Calculated properties

| Compound | Case | Theory | Remark | Result |
|---|---|---|---|---|
| a-InZnO (In:Zn = 2:1) | O atom (bonded to 3 In and 1 Zn at 2.10 to 2.20 Å), non-defective cell, melt-quench realization 6 | LAK on r2SCAN geometries | such values missed their lab check; a learned potential made the glass | ¹⁷O quadrupolar coupling constant C_Q -2.00 MHz |
| N vacancy complexed with H near the interface of coherently strained Al0.25Ga0.75N on GaN(0001) | 1.0 Å into the Al0.25Ga0.75N from interface 1, the Ga face, (0001), of GaN against Al0.25Ga0.75N | hybrid DFT (HSE06) | one site in one model; not checked against measurements | binding energy (positive if bound) relative to interstitial H 5.0 Å into the Al0.25Ga0.75N (Fermi level at the CBM of GaN) 1.64 eV |